Task: estimate the r²SCAN result for a Ti substitutional on Zr neighboring a La substitutional on Zr in monoclinic ZrO2 (space group P2_1/c) (charge -1, atom: O with 3 Zr at 2.04 to 2.13 Å, 2.8 Å from the defect).
Answer: net Bader charge on O in the ground state -1.31 e and defect-induced change in the Bader charge on oxygen 0.05 e

Q: What does r²SCAN give for a Pt substitutional on Ti in tetragonal perovskite BaTiO3 (remark: the perfect host is probably unstable at 0 K; the spin is unsure)?
A: The unpaired electron count at charge +3 is 3, the unpaired electron count at charge +2 is 2, the unpaired electron count at charge +1 is 1, the unpaired electron count at charge 0 is 0.0, the unpaired electron count at charge -1 is 1 and the unpaired electron count at charge -2 is 0.0.

Q: What does r²SCAN give for Nb at a substitutional site in Ge-I (relaxed off-site Nb, interstitial–vacancy-like configuration, defect charge +1) (remark: rough, as its electronic state depends on the k-points)?
A: The on-site force constant of Nb along the softest direction is 11.0 eV/Å², the intermediate principal on-site spring constant k_mid of niobium is 13.5 eV/Å² and the on-site force constant of Nb along the stiffest direction is 15.3 eV/Å².

Task: estimate the r²SCAN result for a free-standing 1.91 nm thick (111) film of TaN (space group Fm-3m) (15 atomic layers, both faces Ta-terminated).
Answer: geometry-optimised interlayer separation (layers 1 and 2 from the top) 1.168 Å, geometry-optimised interlayer separation (layers 2 and 3 from the top) 1.230 Å and geometry-optimised interlayer separation (layers 3 and 4 from the top) 1.289 Å

Q: What does HSE06 give for a Li interstitial neighboring a Ti substitutional on Hf in baddeleyite-type HfO2 (charge-state-specific ground-state geometry) (remark: not checked against measurements)?
A: The relaxation volume in charge state 0 is -0.4 Å3.

Q: What does r2SCAN+rVV10 give for a short-circuited capacitor of tetragonal P4mm PbZr0.5Ti0.5O3(001) with Co-terminated CoAl(001) electrodes (16 cation planes thick, ending in (Zr,Ti)O2 below and PbO above, ordered alloy, CsCl-type CoAl strained to fit the film, abrupt single-domain model, polarized toward the top interface, planes counted from the interface that the polarization points away from) (remark: not checked against measurements)?
A: The mean Bader charge per cation in cation plane 1 is 2.37 e, the mean Bader charge per cation in cation plane 2 is 1.41 e, the mean Bader charge per cation in cation plane 3 is 2.46 e, the mean Bader charge per cation in cation plane 4 is 1.40 e, the mean Bader charge per cation in cation plane 5 is 2.46 e and the mean Bader charge per cation in cation plane 6 is 1.40 e.

Q: What does r2SCAN ΔSCF on r2SCAN+rVV10 geometries give for a surface Ga atom (bonded to 3 O, and to Cl of the adsorbate; level with the adsorbate-free surface's top heavy atom) beside intact adsorbed MoO2Cl2 on clean (010) surface of β-Ga2O3 (coverage 0.73 × 10¹⁴ cm⁻²) (remark: its lab check passed, but had no case like this; the surface is metastable, as it has a lower form; its calibration, in a metal, may not carry over; at best metastable, as a reacted form is lower)?
A: The BE(Ga 2p3/2) relative to E_vac of the surface prior to adsorption (single-line experimental calibration) is 1123.17 eV.

Task: estimate the HSE06 ΔSCF on r2SCAN+rVV10 geometries result for a C atom (in C3H9Si; bonded to 3 H and Si; one of 3 alike) of reacted SiHMe3 (split into C3H10OSi (with OH from the slab, with no bond to the surface) and H (on Si)) on (OH + H)/Si0.5Ge0.5(100) (Si–OH and Ge–H on each dimer, alternate sides of the row) (coverage 0.82 × 10¹⁴ cm⁻²) (remark: its lab check passed, but had no case like this; one random arrangement of the alloy; other products may be lower).
Answer: BE(C 1s) relative to E_vac of the surface prior to adsorption (single-line experimental calibration) 288.74 eV

Task: estimate the rev-vdW-DF2//r2SCAN+rVV10 result for the reaction PH3(g) → PH2* + H* (dissociative adsorption; PH2 goes to the In atom and H to the As atom) at a threefold atom at the trench's edge and the dimer atom that it bears (bare In and bare As) on clean InAs(001) β2(2×4) (2.96 nm² surface cell) (remark: r2SCAN+rVV10 missed its lab check on barriers).
Answer: surface reaction barrier from the adsorbed reactant, E_act 1.16 eV, apparent activation energy (TS relative to the separated reactants) 0.63 eV and reverse barrier height E_b,rev 1.04 eV

Q: What does RPBE//rev-vdW-DF2 give for the formation of HCO* and OH* from HCOOH* on ruthenium (0001) precovered with CH3 at an areal density of 5.9 × 10¹⁴ cm⁻² (surface cell area 1.02 nm²)?
A: The forward activation barrier from the adsorbed reactant is 0.59 eV and the ΔE_TS relative to the clean surface (gas-phase reference for both) is 0.24 eV.

Q: What does r2SCAN with semicore states give for an O atom (bonded to 4 In at 2.10 to 2.22 Å) in amorphous indium zinc oxide with an atomic In:Zn ratio of 5:1 (undefected host, quenched structure no. 4) (remark: such values missed their lab check; a learned potential made the glass; the sign means little, as η is near 1)?
A: The ¹⁷O QCC (C_Q) is 1.68 MHz.

Task: estimate the HSE06 result for interstitial Zn diffusion in cubic Sc2O3 (path: the lowest for long-range travel, charge +2) (remark: not checked against measurements).
Answer: lowest principal value of the migration dipole tensor, P_saddle − ⟨P_ground⟩ with the ground state averaged over its orientations (positive when it dilates the lattice) -1.7 eV, intermediate principal value of the saddle-point elastic dipole tensor relative to the orientation-averaged ground state (positive = expansive) 9.0 eV and largest principal value of the saddle-point elastic dipole tensor relative to the orientationally averaged ground-state dipole tensor (positive for lattice expansion) 11.0 eV

Task: estimate the optB86b-vdW on r2SCAN geometries result for K diffusion via vacancies in Nb2N (space group P-31m) (occupying the Nb lattice site, associated with a missing Nb atom) (remark: not checked against measurements; activation energies built on it missed their lab check).
Answer: activation energy for migration within the (001) plane 4.49 eV, upper-bound activation energy for migration in three dimensions 4.68 eV and E_saddle,max (solute hops) − E_min (solute–vacancy pair) 3.90 eV

Q: What does r2SCAN on HSE06 geometries give for Mg on Al's site next to Si on Al's site in wurtzite AlN (space group P63mc) (charge +1, spin 1/2, about C1 symmetry)?
A: The total net spin on aluminum atoms is -0.01 electrons, the total net spin on magnesium atoms is 0.02 electrons, the total net spin on nitrogen atoms is 0.99 electrons and the total net spin on silicon atoms is 0.00 electrons.

Q: What does rev-vdW-DF2 give for Mo(PF3)3* → Mo(PF3)2* + PF3* on hex. MoSi2(10-11) (Si-term.) (remark: this method missed its lab check)?
A: The forward activation barrier from the adsorbed reactant is 1.62 eV.

Task: estimate the ωB97X-D3(BJ) result for the gas-phase protolysis YCp3 + HCl → YCp2Cl + CpH.
Answer: ΔS‡ (298 K, 1 bar, singlet path, vs. separated reactants) -134.5 J/(mol K) and zero-point energy correction to the activation enthalpy from separated reactants (singlet pathway) -1.1 kJ mol⁻¹